Calculated properties

1. monoclinic hafnium oxide, Sn-Nb pair (SnHf–NbHf), charge -2, spin 1/2, about C1 symmetry, nucleus: O with 1 Hf at 2.01 Å, 1 Nb at 2.02 Å and 1 Sn at 2.25 Å, 2.02 Å from the atom with the most spin: r2SCAN on HSE06 geometries (remark: in a test radical the isotropic part was over 25% off the all-electron value) isotropic ¹⁷O hyperfine coupling a 1.05 MHz, axial ¹⁷O hyperfine coupling b (A∥ = a + 2b) -4.50 MHz